DFT results

Si2CN4 in Aea2, vanadium dopant on a C site by r2SCAN → V site-projected magnetic moment inside the PAW augmentation sphere, defect charge 0 0.99 Bohr magnetons, V site-projected magnetic moment inside the PAW augmentation sphere, defect charge -2 0.89 Bohr magnetons